[r2SCAN molecular dynamics] Ge(111) with a monolayer of H in on-top sites (one per top-layer Ge), recoil ejection of Ge from the surface, kick along the outward normal to the Ge atom, which has 4 Ge-Ge bonds to the surface and lies 2.34 Å below the highest atom, 1.25 nm² cell at 0 K, one trajectory after a recoil of 11.12 eV: normal translational energy E_n of Ge at time 80.44 fs = 3.73 eV, normal translational energy E_n of Ge at time 98.04 fs = 2.47 eV, normal translational energy E_n of Ge at time 117.84 fs = 1.66 eV, normal translational energy E_n of Ge at time 144.24 fs = 1.14 eV, normal translational energy E_n of Ge at time 177.24 fs = 0.80 eV